When Ir2ZnGa in P4/mmm is calculated with rev-vdW-DF2, the average volume per atom is 14 Å³/atom.